DFT results

* quartz (SiO2) (space group P3_221), P-vacancy pair (P_Si–V_O), charge -1, C1 symmetry, atom: the defect's P, with 2 O and 1 Si as neighbours: r2SCAN largest principal self-force constant with all other atoms frozen 27.6 eV/Å², on-site IFC (intermediate axis, other atoms fixed) 26.0 eV/Å², lowest eigenvalue of the single-atom Hessian (all other atoms frozen) 19.5 eV/Å²
* Si, In–vacancy pair (In_Si–V_Si), charge -1, spin 1, about D3d symmetry, nucleus: Si with 3 Si at 2.35 to 2.39 Å and 1 In at 2.83 Å, with the most spin, mean of 6 alike: HSE06 (remark: the isotropic part lacks core polarization) ²⁹Si isotropic hyperfine coupling constant -96.6 MHz, anisotropic HF interaction constant b for ²⁹Si (defined by A∥ = a + 2b) -11.4 MHz
* m-HfO2, H interstitial (H_i), charge +1, C1 symmetry, atom: the defect's H, with 1 O and 1 Hf as neighbours: r2SCAN largest principal self-force constant with all other atoms frozen 42.5 eV/Å², on-site IFC (intermediate axis, other atoms fixed) 3.16 eV/Å², lowest eigenvalue of the single-atom Hessian (all other atoms frozen) 2.09 eV/Å², H − D isotopic difference in harmonic zero-point vibrational energy (ZPVE) 89 meV
* gas-phase ion-pair dissociation e⁻ + RuBr3 → RuBr2⁺ + Br⁻ + e⁻: ωB97M-V//ωB97X-D3(BJ) (remark: not checked against measurements; a ground state's spin is unsure) thermodynamic threshold energy at 0 K 7.95 eV
* Ti adatom on freestanding 1L-WS2 (2H, biaxial strain ε = +4%): r2SCAN+rVV10 (remark: such values missed their lab check) transition level ε(2+/+) measured from the VBM -0.36 eV, transition level ε(2+/+) measured down from the CBM 1.38 eV, (+2/+1) transition level referenced to vacuum -6.05 eV, transition level ε(+/0) measured from the VBM 0.22 eV, transition level ε(+/0) measured down from the CBM 0.80 eV, (+1/0) transition level referenced to vacuum -5.47 eV
* reaction Ni(acac)* → Ni* + acac* on Al/Ni-terminated NiAl(110), acac: acetylacetonate: r2SCAN+rVV10//rev-vdW-DF2 (remark: this method puts whole depositions too far uphill) ΔrE for separately adsorbed species 0.62 eV
* clean Cu(111), RuO4 adsorbed on a full inhibitor layer of HCOOH (bound by HCOOH → CHO2* + ½ H2; 6.7 per nm²), cell footprint 1.48 nm²: transition-state theory on r2SCAN+rVV10 (remark: not checked against measurements; the inhibitors move aside, over an unknown barrier; with estimated vibrations) Arrhenius activation energy for molecular desorption (250 °C) 1.58 eV, log₁₀ of the Arrhenius prefactor for desorption of the intact molecule, in s⁻¹, at 250 °C 17.0, log10 k_des (k_des in s⁻¹) for desorption of the intact molecule at 150 °C -1.8, log10 k_des (k_des in s⁻¹) for desorption of the intact molecule at 250 °C 1.8, log10 k_des (k_des in s⁻¹) for desorption of the intact molecule at 350 °C 4.2
* InGaZnO4 (amorphous, low density, 5.53 g/cm³), Ga atom (bonded to 4 O; 3.39 Å from the defect) at interstitial H (charge -1; as a hydroxyl; nearest metals Zn at 2.4 Å, Zn at 2.5 Å, Zn at 2.6 Å, In at 3.3 Å and Ga at 3.4 Å): r2SCAN (remark: such values missed their lab check; a learned potential made the glass; it may ionize in a larger cell; metals trap two of the electrons, and in HSE06 such forms are almost never as stable as charge +1; includes a lasting rearrangement of the glass) ⁷¹Ga quadrupolar coupling constant C_Q -11.7 MHz, asymmetry parameter of the nuclear quadrupole interaction 0.69